Computed values

Formula	Space group	Method	Formation enthalpy [eV/atom]
LaPdCu<sub>2</sub>	R3m	AM05	-0.29